DFT results

Formula	Space group	Case	Theory	Remark	Result
Rb2Ag4S3	C2/m	Rb vacancy, site 4i at 0.17 0 0.34, in the growth that favours it most	r2SCAN with HSE06 band edges	-	defect formation enthalpy with the Fermi energy at midgap 0.50 eV
ZrFe6P4	P-6m2	(10-10) surface, ending in Fe over 2 Fe and, on the other side, ending in 2 P over Fe	DFT-r2SCAN	-	surface energy averaged over both terminations 1.89 J m⁻²; isotropic part of the mean tensile surface stress 1.8 N/m
BaZnSnS₄	Fdd2	S vacancy (V_S), site 16b, x/a = 0.13, y/b = 0.46, z/c = 0.88	r2SCAN+rVV10 with HSE06 band edges	further charges may be stable	(2+/1+) charge transition level above the VBM 0.89 eV; (2+/1+) charge transition level below the CBM 2.52 eV; (1+/0) charge transition level above the VBM 0.93 eV; (1+/0) charge transition level below the CBM 2.48 eV
(111̄)-oriented CaCuP₄O₁₂ surface	C2/c	O (out of PO) termination above a half-occupied layer of P, 3 O, P (out of PO) and O	DFT-r2SCAN	-	surface formation energy 0.93 J m⁻²